crystal  space group  case  method  result
Ag3Au6Zn  P21/m  -  DFT-r2SCAN  Au–Zn nearest-neighbor distance 2.73 Å; distance between nearest gold atoms 2.83 Å; Ag–Au nearest-neighbor distance 2.86 Å
La2CuGaSe5  #36  -  r²SCAN+rVV10  centroid of the occupied Ga 4s PDOS (E_VBM = 0) -7.35 eV; gallium 4p occupation number per atom 1.7; selenium 4p occupation number per atom 4.6; centroid of the occupied Se 4p PDOS (E_VBM = 0) -2.64 eV
Hf2MnCo  #225  -  DFT-r2SCAN  intraband plasma frequency 3.39 eV; r.m.s. Fermi speed 4.50 ×10⁵ m/s; resistivity–mean free path product (ρλ) 20.6 ×10⁻¹⁶ Ω m²
BaPt2SnSb  #11  -  DFT-r2SCAN  EFG Vzz (Ba) 3.14 ×10²¹ V/m²; Ba-site field-gradient asymmetry parameter 0.52; magnitude of e²qQ/h at the Ba site 17.9 MHz; highest ν_NQR(Ba) 9.36 MHz; EFG Vzz (Sn) -11.5 ×10²¹ V/m²; Sn-site field-gradient asymmetry parameter 0.22
SrAgIrF6  #163  -  DFT-r2SCAN  Ir–F nearest-neighbor distance 2.01 Å; Ag–F nearest-neighbor distance 2.44 Å; Sr–F nearest-neighbor distance 2.49 Å
CuGaTe4Cl4  #14  -  r²SCAN+rVV10  EFG Vzz (Cu) 0.90 ×10²¹ V/m²; Cu-site field-gradient asymmetry parameter 0.75; magnitude of e²qQ/h at the Cu site 4.79 MHz; highest ν_NQR(Cu) 2.61 MHz; EFG Vzz (Ga) 5.40 ×10²¹ V/m²; Ga-site field-gradient asymmetry parameter 0.28
BaCo4As12  Im-3  -  DFT-r2SCAN  cell volume per atom 17 Å³ per atom
Sr3Zn2In  P4/mmm  -  DFT-r2SCAN  magnitude of e²qQ/h at the In site 133 MHz; highest ν_NQR(In) 22.1 MHz
CsSrGaSe3  #63  -  r²SCAN+rVV10 shifted to the HSE06 gap  refractive index n along [100] at λ = 589 nm 2.38; index of refraction for b-polarized light (589 nm) 2.24; RI at 589 nm (along c) 2.28
Zn3MnFe8O16  #115  -  r²SCAN+U shifted to the HSE06 gap  n(E ⊥ c) at 589 nm 2.35; RI at 589 nm (along c) 2.37
ErMgAg  #189  -  DFT-r2SCAN  real part of the dielectric constant at a wavelength of 633 nm -12; imaginary part of the dielectric function at 633 nm 18
Sr6Se5S  C2/m  -  DFT-HSE06  calculated band gap 3.1 eV
NaCdAs  #62  -  DFT-r2SCAN  average Bader volume per Na atom 9.9 Å³; average Bader volume per Cd atom 23.1 Å³; average Bader volume per As atom 34.9 Å³
HfAgIn2  #123  -  DFT-r2SCAN  electronic density of states at the Fermi level N(EF) 0.32 per eV per atom
La6Sb2TeS3  #12  -  r²SCAN+rVV10  imaginary part of the interband dielectric function at 0.5 eV 42; imaginary part of the interband dielectric function at 0.75 eV 32; imaginary part of the interband dielectric function at 1 eV 10; imaginary part of the interband dielectric function at 1.25 eV 4.9; imaginary part of the interband dielectric function at 1.5 eV 3.6; imaginary part of the interband dielectric function at 2 eV 4.5
HfOsAs  #189  -  DFT-r2SCAN  reflectance trough wavelength 740 nm; reflectance R(λ_dip) 46 %
NaTlFe2I8  #12  -  r²SCAN+U+rVV10  E(VB) − E(VB−1) in the spin channel of the valence-band maximum 0.03 eV
Rb2MgU2Se6  #12  -  r²SCAN+rVV10  DOS-weighted average of E − EF over occupied Se 4p states -2.76 eV
AgMnF5  #15  -  DFT-HSE06  calculated band gap in one spin channel 4.83 eV
Sc4Cd3Al  P4/mmm  -  DFT-r2SCAN  average Bader volume per Sc atom 13.1 Å³; average Bader volume per Cd atom 29.8 Å³; average Bader volume per Al atom 27.9 Å³
Y2(SeO3)3  P-1  -  DFT-r2SCAN  hull distance 0.0 meV atom⁻¹; crystal binding energy relative to isolated atoms 5.00 eV per atom; density 4.33 g cm⁻³
Sc2OsIr  #225  osmium-189 Mössbauer spectra  DFT-r2SCAN  Os IS (vs. 189Ir source) -0.73 mm/s; Os Mössbauer quadrupole coupling constant e²qQ 0.00 mm/s
Ca2Pt9Ga6  #191  -  DFT-r2SCAN  real part of the dielectric constant at a wavelength of 633 nm -8.1; imaginary part of the dielectric function at 633 nm 17
Ag2AuAl  #129  -  DFT-r2SCAN  imaginary part of the interband dielectric function at 0.5 eV 54; imaginary part of the interband dielectric function at 0.75 eV 31; imaginary part of the interband dielectric function at 1 eV 37; imaginary part of the interband dielectric function at 1.25 eV 31; imaginary part of the interband dielectric function at 1.5 eV 19; imaginary part of the interband dielectric function at 2 eV 16